At the RPBE//r2SCAN+rVV10 level, the etch step (*Si)(*SiH)SiCl2 → the surface without it + SiCl2(g) (SiCl2 leaving; once the site has reacted with 1 HCl) on Si(110), with one H on each top Si atom (1.25 nm² cell) (remark: r2SCAN+rVV10 missed its lab check on barriers) shows an activation barrier of 0.91 eV and a reverse barrier (from the adsorbed products) of 0.71 eV.
According to rev-vdW-DF2//r2SCAN+rVV10, the reaction O-H* + ZnEt2 → O-ZnEt* + C2H6 (first ligand exchange) on hydroxylated α-Al2O3 substrate, (0001) face, bridging OH site density 15.3 nm⁻² (surface cell area 1.37 nm²) (remark: r2SCAN+rVV10 missed its lab check on barriers) has an activation barrier (from the adsorbed state) of 0.69 eV, a transition-state energy (relative to the separated reactants) of 0.05 eV, a reverse barrier (from the adsorbed products) of 1.74 eV and an overall barrier (largest rise from any state to a later one, desorption included) of 0.69 eV.
According to RPBE//r2SCAN+rVV10, the reaction N-H* + Hf(NMe2)4 → N-Hf(NMe2)3* + HNMe2 (first ligand exchange) on TiN(111), with a full layer of NH in the places of the next N (0.93 nm² cell) (remark: r2SCAN+rVV10 missed its lab check on barriers; crowded by its periodic images) has an activation barrier (from the adsorbed state) of 1.86 eV, a transition-state energy (relative to the separated reactants) of 2.65 eV and a reverse barrier (from the adsorbed products) of 0.07 eV.
According to r2SCAN+rVV10, the reaction H* + H* → H2(g) (recombinative desorption) at the two atoms of one dimer (Si-H and Si-H) on H-covered Si(001)-(2×1) whose reaction site has one C atom directly underneath (surface cell area 2.36 nm²) (remark: this method missed its lab check on barriers) has an activation barrier of 2.66 eV and a reverse barrier (from the adsorbed products) of 0.46 eV.
At the HSE06-D3(BJ)//r2SCAN+rVV10 level, the etch step (*Ge)3GeCl + HCl(g) → (*Ge)2GeCl2 + *GeH (HCl breaking the Ge-Ge back bond) on Ge(111), with one Cl on each top Ge atom (1.25 nm² cell) (remark: r2SCAN+rVV10 missed its lab check on barriers) shows an activation barrier (from the adsorbed state) of 2.67 eV, a transition-state energy (relative to the separated reactants) of 2.51 eV, a reverse barrier of 1.31 eV and an overall barrier (largest rise from any state to a later one) of 2.67 eV.
At the r2SCAN+rVV10 level, the reaction SiH2Cl2 → SiH2Cl* + Cl* on adsorbate-free Si0.5Ge0.5(100) with p(2×2) dimer buckling (1.22 nm² surface unit cell) (remark: this method missed its lab check on barriers; a lower path may exist; a lower, reacted state exists; one random arrangement of the alloy) shows an activation barrier (from the adsorbed state) of 0.16 eV.
According to r2SCAN+rVV10, the reaction N-H* + MoCl5 → N-MoCl4* + HCl on (101) face of α-cristobalite (SiO2) bearing 4.9 NH2 groups per square nanometer (1.63 nm² surface unit cell) (remark: this method missed its lab check on barriers; the slab has a lower form; the surface is metastable, as it has a lower form) has an activation barrier (from the adsorbed state) of 0.52 eV and a transition-state energy (relative to the separated reactants) of -1.08 eV.
According to HSE06-D3(BJ)//r2SCAN+rVV10, the reaction O-Hf(NEtMe)3* + H2O → O-Hf(NEtMe)2(OH)* + HNEtMe (co-reactant's ligand exchange; following O-H* + Hf(NEtMe)4 → O-Hf(NEtMe)3* + HNEtMe; the grafted Hf is bonded to two O and one OH of the surface) on hydroxylated m-ZrO2(001), OH_br density = 7.5 nm⁻² (br = bridging) (surface cell area 1.07 nm²) (remark: r2SCAN+rVV10 missed its lab check on barriers; a higher saddle may lie on the way; the barrier may be largely the molecule's release from another site) has an activation barrier (from the adsorbed state) of 0.77 eV, a transition-state energy (relative to the separated reactants) of -0.08 eV and a reverse barrier (from the adsorbed products) of 1.11 eV.
According to r2SCAN+rVV10, the reaction C2F3O2* → CF3* + CO2 at a full inhibitor layer of CF3COOH (bound by CF3COOH → C2O2F3* + ½ H2; 6.3 per nm²) on Ru (0001), bare (1.57 nm² surface unit cell) (remark: this method missed its lab check on layers' densities and losses; other bonds change too) has an activation barrier of 2.06 eV and a reaction energy (to the separated products) of 0.23 eV.
According to rev-vdW-DF2//r2SCAN+rVV10, the reaction Sn (second layer) + Si (top layer) → Sn (top layer) + Si (second layer) (direct exchange between the top two layers; the two bonded atoms swap places directly, with no adatom or vacancy to help) on Si(001)-(2×1):Cl at an in-plane strain of −1.5% (surface cell area 2.29 nm²) (remark: not checked against measurements) has an activation barrier of 2.41 eV, a reverse barrier of 2.47 eV and an overall barrier (largest rise from any state to a later one) of 2.41 eV.
At the rev-vdW-DF2//r2SCAN+rVV10 level, the etch step CH3Cl(g) → CH3 (on 1 O) + Cl (on 1 W) (CH3Cl breaking its C-Cl bond) on clean (001) facet of m-WO3 (surface unit cell of 1.08 nm²) (remark: not checked against measurements) shows an activation barrier (from the adsorbed state) of 1.66 eV, a transition-state energy (relative to the separated reactants) of 1.08 eV, a reverse barrier of 1.32 eV and an overall barrier (largest rise from any state to a later one) of 1.66 eV.
According to optB88-vdW//r2SCAN+rVV10, the reaction [C5H4N]* + HfCl4 → Cl* + [C5H4N]HfCl3* at a full inhibitor layer of pyridine (bound by pyridine → C5H4N* + ½ H2; 4.7 per nm²) on W (110), bare (1.48 nm² surface unit cell) (remark: not checked against measurements; a higher saddle may lie on the way) has an activation barrier (from the adsorbed state) of 1.53 eV.
At the ωB97M-V//r2SCAN+rVV10 level, the reaction O-H* + Zr(NMe2)4 → O-Zr(NMe2)3* + HNMe2 (first ligand exchange) on hydroxylated m-HfO2(-111) with 2.3 terminal and 2.3 bridging OH groups per nm² (surface cell area 1.31 nm²) (remark: r2SCAN+rVV10 missed its lab check on barriers) shows an activation barrier (from the adsorbed state) of 0.11 eV, a transition-state energy (relative to the separated reactants) of -3.30 eV and a reverse barrier (from the adsorbed products) of 0.42 eV.
At the rev-vdW-DF2//r2SCAN+rVV10 level, the reaction Si-H* + SiMe3(NMe2) → Si-SiMe3* + HNMe2 (SiMe3(NMe2) = (dimethylamino)trimethylsilane) on β-Si3N4(0001) functionalized with Si-H (6.0 nm⁻²) and NH (6.0 nm⁻²) (1.50 nm² surface unit cell) (remark: r2SCAN+rVV10 missed its lab check on barriers) shows an activation barrier (from the adsorbed state) of 2.21 eV and a transition-state energy (relative to the separated reactants) of 1.68 eV.
According to RPBE//r2SCAN+rVV10, the reaction SiMe3(NMe2) → SiMe3* + NMe2* (dissociative adsorption) on bare Cu2O(111) surface (surface cell area 1.24 nm²) (remark: r2SCAN+rVV10 missed its lab check on barriers; the reference surface relaxed to a lower form) has an activation barrier (from the adsorbed state) of 1.36 eV, a transition-state energy (relative to the separated reactants) of 1.35 eV and a reverse barrier of 0.80 eV.
According to r2SCAN+rVV10, the reaction Me* → CH2* + H* (ligand's decomposition on a metal; following CH4 → Me* + H) on bare Ir(111) (1.02 nm² cell) has an activation barrier of 0.30 eV and a reverse barrier of 0.34 eV.
At the RPBE//r2SCAN+rVV10 level, the reaction SiMe3Cl → SiC3H9* + Cl* (SiMe3Cl = chlorotrimethylsilane) on bare Mo(110) (1.12 nm² cell) (remark: r2SCAN+rVV10 missed its lab check on barriers) shows an activation barrier (from the adsorbed state) of 0.71 eV and a transition-state energy (relative to the separated reactants) of 0.91 eV.
At the rev-vdW-DF2//r2SCAN+rVV10 level, the etch step *ReF3 + *F → ReF4(g) (the Re is an adatom, and takes F from the terrace) on Re(0001) at a terrace loading of 3.8 F/nm² (surface unit cell of 1.05 nm²) (remark: not checked against measurements; a structure isn't fully relaxed; the path was followed in a higher electronic state) shows an activation barrier (from an intermediate) of 0.65 eV and a reverse barrier (from the adsorbed products) of 0.38 eV.
According to RPBE//r2SCAN+rVV10, the etch step *AlH2 + *H → AlH3(g) (the Al is an adatom, and takes H from the terrace) on Al(111) with 0.9 H per nm² on its terrace (1.10 nm² cell) (remark: not checked against measurements; a higher saddle may lie on the way; the saddle may be that of another motion) has an activation barrier of -0.02 eV, a reverse barrier (from the adsorbed products) of 0.53 eV and an overall barrier (largest rise from any state to a later one, desorption included) of 0.93 eV.
According to r2SCAN+rVV10, the reaction Zr-O + H2O → Zr-OH + H-O of one molecule with one Zr-O bond in Zr2Al2O7 glass (one bond chosen as representative, 2.06 Å long, coordination 8 O at the attacked Zr and 3 Zr at the leaving O, angles to the bond at that O 111° and 121°) (remark: barely checked against measurements; a learned potential made the glass; other bonds change too; probably about 0.2 eV too low, to judge by coupled cluster on molecules; the search is unsure in glasses with a metal; the highest of 2 saddles; includes the molecule's move from another atom, where it may react more easily; the attacked bond doesn't fully break; a higher saddle may lie on the way) has an activation barrier (from the molecule's lowest state beside the bond) of 1.22 eV.
According to rev-vdW-DF2//r2SCAN+rVV10, the reaction N-H* + Si(nPr)(OMe)3 → N-Si(nPr)(OMe)2* + MeOH (Si(nPr)(OMe)3 = trimethoxy(propyl)silane) on AlN(0001) with 75% of the surface Al atoms bearing NH2 and 25% bearing NH3 (1.00 nm² surface unit cell) (remark: r2SCAN+rVV10 missed its lab check on barriers; a higher saddle may lie on the way; the polar slab has an unscreened field) has an activation barrier (from the adsorbed state) of 1.67 eV and a transition-state energy (relative to the separated reactants) of 0.94 eV.
According to r2SCAN+rVV10, the reaction triazole → C2H3N3* (with its ring open; triazole = 1,2,4-triazole) on bare Cu(111) (0.88 nm² cell) (remark: this method missed its lab check on barriers) has an activation barrier (from the adsorbed state) of 1.79 eV and a transition-state energy (relative to the separated reactants) of 0.84 eV.
According to HSE06-D3(BJ)//r2SCAN+rVV10, the reaction RuCp2 → Ru(C5H5)* + C5H5* (RuCp2 = bis(cyclopentadienyl)ruthenium) on amorphous Ta2O5 surface with an OH density of 4.7 nm⁻² (1.27 nm² surface unit cell) (remark: r2SCAN+rVV10 missed its lab check on barriers; one patch of a glass that a learned potential made; the saddle may be that of another motion; the slab has a lower form) has an activation barrier (from the adsorbed state) of 2.76 eV and a transition-state energy (relative to the separated reactants) of 1.44 eV.
At the HSE06-D3(BJ)//r2SCAN+rVV10 level, the reaction H* + H* → H2(g) (recombinative desorption) at neighbouring atoms of two dimers in one row (Si-H and Si-H) on Si(001)-2×1 surface with a single subsurface As atom beneath the reactive site, otherwise clean (surface cell area 2.36 nm²) (remark: r2SCAN+rVV10 missed its lab check on barriers; a bare dimer is flat rather than buckled in some state; its electronic state is in doubt; the path was followed in a higher electronic state) shows an activation barrier of 2.38 eV and a reverse barrier (from the adsorbed products) of 0.14 eV.
According to rev-vdW-DF2//r2SCAN+rVV10, the reaction Hacac → C5H7O2* + H* (by C-H scission, with further changes of bonds; Hacac = acetylacetone (enol)) on clean (001) surface of C54-type TiSi2 (1.57 nm² surface unit cell) (remark: r2SCAN+rVV10 missed its lab check on barriers; the slab has a lower form) has an activation barrier (from the adsorbed state) of 1.45 eV and a transition-state energy (relative to the separated reactants) of -0.84 eV.
According to rev-vdW-DF2 on r2SCAN+rVV10 geometries, the reaction B-C + HF → B-F + H-C of one molecule with one B-C bond in a-SiBCN containing 8 at.% H (Si28B24N54C8H10 cell) (via the lowest-energy TS located among the bonds studied) (remark: barely checked against measurements; the glass is a bond-switching model; this glass's gap and easiest reactions may be those of defects; probably about 0.2 eV too low, to judge by coupled cluster on molecules; the molecule may have easier ways to react) has an activation barrier (from the molecule's lowest state beside the bond) of 0.91 eV.
According to rev-vdW-DF2//r2SCAN+rVV10, the reaction AcOH → C2H3O2* + H* (by C-H scission; AcOH = acetic acid) on Co (0001), bare (0.84 nm² surface unit cell) (remark: r2SCAN+rVV10 missed its lab check on barriers) has an activation barrier (from the adsorbed state) of 0.87 eV and a transition-state energy (relative to the separated reactants) of 0.15 eV.
According to r2SCAN on r2SCAN+rVV10 geometries, the reaction Ge-S + HF → Ge-F + H-S of one molecule with one Ge-S bond in amorphous GeS2 (at one 2.25 Å bond picked for a low transition state, with the attacked Ge bonded to 4 S, and the leaving S to 2 Ge at an angle of 104° to the bond) (remark: barely checked against measurements; a learned potential made the glass; other bonds change too; probably about 0.2 eV too low, to judge by coupled cluster on molecules; the highest of 2 saddles; a higher saddle may lie on the way) has an activation barrier (from the molecule's lowest state beside the bond) of 0.18 eV.
At the r2SCAN+rVV10 level, the ligand transfer F* + AlCl(CH3)2 → CH3* + AlFCl(CH3), which hands CH3 to a top In atom (originally bonded to 6 F) on InF3(01-12) (surface unit cell of 1.17 nm²) (remark: this method missed its lab check on barriers) shows an activation barrier (from the adsorbed state) of 0.28 eV, a transition-state energy (relative to the separated reactants) of -1.90 eV, a reverse barrier (from the adsorbed products) of 0.26 eV and an overall barrier (largest rise from any state to a later one, desorption included) of 1.86 eV.
According to HSE06-D3(BJ)//r2SCAN+rVV10, the reaction AsH2C(CH3)3(g) → AsHC(CH3)3* + H* (dissociative adsorption; AsHC(CH3)3 goes to the In atom and H to the P atom) at the two atoms of one dimer (bare In and bare P) on bare InP (001) slab with a mixed-dimer 2×4 reconstruction (surface cell area 2.77 nm²) (remark: r2SCAN+rVV10 missed its lab check on barriers) has an activation barrier (from the adsorbed state) of 1.14 eV, a transition-state energy (relative to the separated reactants) of 0.03 eV, a reverse barrier of 1.32 eV and an overall barrier (largest rise from any state to a later one) of 1.14 eV.
At the rev-vdW-DF2 on r2SCAN+rVV10 geometries level, the reaction Si-O + NH3 → Si-NH2 + H-O of one molecule with one Si-O bond in non-crystalline SiOₓ of composition x = 1.75 (Si40O70 cell) (via the lowest-energy TS located among the bonds studied) (remark: barely checked against measurements; the glass is a bond-switching model; probably about 0.2 eV too low, to judge by coupled cluster on molecules) shows an activation barrier (from the molecule's lowest state beside the bond) of 1.02 eV.
According to optB88-vdW//r2SCAN+rVV10, the reaction O-H* + Si(nPr)(OMe)3 → O-Si(nPr)(OMe)2* + MeOH (Si(nPr)(OMe)3 = trimethoxy(propyl)silane) on amorphous TiO2 with 4.1 OH per nm² (1.46 nm² cell) (remark: r2SCAN+rVV10 missed its lab check on barriers; one patch of a glass that a learned potential made; the saddle covers only part of the step; the saddle may be that of another motion) has an activation barrier (from the adsorbed state) of 0.57 eV and a transition-state energy (relative to the separated reactants) of -0.92 eV.